Simulation summary

At the HSE06 hybrid DFT level, Cl_O in amorphous In-Ga oxide (In:Ga = 3:1) (at an O position whose bonds to In were 2.15, 2.16, 2.17 and 2.21 Å long before the defect was created) (remark: a learned potential made the glass; not checked against measurements; one site in one model; includes a lasting rearrangement of the glass) shows a reaction energy ΔE for V_O (charge 0) + ½Cl2 → filled site (charge +1) with E_F at the conduction band minimum (negative if favourable) of -2.13 eV and a reaction energy ΔE for V_O (charge +2) + ½Cl2 → filled site (charge +1) with E_F at the conduction band minimum (negative if favourable) of -2.09 eV.

According to HSE06 hybrid DFT, Cl on O's site in amorphous In-Ga oxide (In:Ga = 1:5) (mean over sites) (remark: a learned potential made the glass; not checked against measurements) has a reaction energy ΔE for V_O (charge 0) + ½Cl2 → filled site (charge +1) with E_F at the conduction band minimum (negative if favourable) of -1.53 eV.

According to HSE06 (relaxed in HSE06), the Cl_O defect in a-In-Ga-Zn-O with a cation ratio of In:Ga:Zn = 1:1:2 (O site, original bond lengths Zn–O 1.98 Å, In–O 2.11 Å, Zn–O 2.13 Å, In–O 2.21 Å) (remark: a learned potential made the glass; not checked against measurements; one site in one model; includes a lasting rearrangement of the glass) has a reaction energy ΔE for V_O (charge +2) + ½Cl2 → filled site (charge +1) with E_F at the conduction band minimum (negative if favourable) of -2.11 eV.

According to DD-PBE0, N on O's site in amorphous Ga-Zn oxide (Ga:Zn = 2:1) (at an O site originally bonded to Ga at 1.80 Å, Ga at 1.84 Å, Zn at 2.13 Å) (remark: a learned potential made the glass; not checked against measurements, and a related check on crystals missed; one site in one model) has a reaction energy ΔE for V_O (charge 0) + ½N2 → filled site (charge -1) with E_F at the conduction band minimum (negative if favourable) of -0.59 eV and a reaction energy ΔE for V_O (charge +2) + ½N2 → filled site (charge -1) with E_F at the conduction band minimum (negative if favourable) of -2.62 eV.

According to DD-PBE0, N on O's site in amorphous Ga-Zn oxide (Ga:Zn = 5:1) (mean over sites) (remark: a learned potential made the glass; not checked against measurements, and a related check on crystals missed) has a reaction energy ΔE for V_O (charge 0) + ½N2 → filled site (charge -1) with E_F at the conduction band minimum (negative if favourable) of -1.22 eV.

According to HISS, Cl_O in amorphous Ga-Zn oxide (Ga:Zn = 1:1) (at an O position whose bonds measured 1.86 and 1.87 Å to Ga and 1.93 Å to Zn before the defect was introduced) (remark: a learned potential made the glass; not checked against measurements; one site in one model) has a reaction energy ΔE for V_O (charge 0) + ½Cl2 → filled site (charge +1) with E_F at the conduction band minimum (negative if favourable) of -1.19 eV and a reaction energy ΔE for V_O (charge +2) + ½Cl2 → filled site (charge +1) with E_F at the conduction band minimum (negative if favourable) of -3.09 eV.

According to DD-PBE0, Cl on O's site in amorphous In-Ga-Zn oxide (In:Ga:Zn = 4:1:1) (at an O site originally bonded to Ga at 2.00 Å, Zn at 2.07 Å, In at 2.27 Å, In at 2.30 Å) (remark: a learned potential made the glass; not checked against measurements; one site in one model) has a reaction energy ΔE for V_O (charge +2) + ½Cl2 → filled site (charge +1) with E_F at the conduction band minimum (negative if favourable) of -1.49 eV.